DFT results

Q: What does LAK on r2SCAN geometries give for an O atom (bonded to 2 In and 2 Zn; to 2 In and 1 Zn without the defect; 2.80 Å from the defect) at interstitial H (charge -1; as a hydroxyl; nearest metals Zn at 2.6 Å, In at 2.6 Å, In at 2.7 Å, Ga at 3.0 Å and In at 3.4 Å) in amorphous InGaZnO4 generated with a cooling rate of 270 K/ps (remark: such values missed their lab check; a learned potential made the glass; metals trap two of the electrons, and in HSE06 such forms are almost never as stable as charge +1)?
A: The oxygen-17 quadrupolar coupling C_Q is 3.99 MHz.